First-principles data

RaAl2Cl8 (space group P2/c)
functional: r2SCAN+rVV10
atomic volume: 30 Å³/atom